DFT results

Al2 Ni1 Pd3 Zr2 in P3m1 by DFT-PBEsol => density of states within about 0.2 eV of the Fermi level 0.639 states/eV per atom, shear modulus (Hill average) 56.02 GPa, Young's modulus (Hill average) 150.6 GPa, elastic constant C11 242.5 GPa, elastic constant C12 131.5 GPa, elastic constant C13 111.3 GPa
NbSi4C5 in R3m, neutral C vacancy (site 4 of 5), 40-atom cell, from the pure elements by PET-MAD-S 1.6 (machine-learned potential) => formation energy 2.41 eV
Cd2HgSSe2 in P3m1, (11-20) surface, 8.5 Å film by TASK => ionization energy 5.89 eV
Y5CuTe4 in I4/m, (110) surface, 6.7 Å film by DFT-HSE06 (remark: doubtful: it includes the strain energy of another functional's geometry) => surface energy 0.55 J/m²
Ir1 Si3 Th1 in I4mm, (100) slab, 4.2 Å thick layer by TASK => density of states within about 0.2 eV of the Fermi level 0.415 states/eV per atom
LaScGa2 in P4/mmm, neutral Sc vacancy, 32-atom cell, from the pure elements by r2SCAN+SOC (remark: doubtful: it includes the strain energy of another functional's geometry) => formation energy 2.00 eV
Lu2 S2 Te1 in Immm by PET-OMat-S (machine-learned potential) => lowest optical phonon at the zone centre (negative if imaginary) 34.62 cm⁻¹
Cu5 Rh1 in P4/mmm by HISS => theoretical band gap 0.00 eV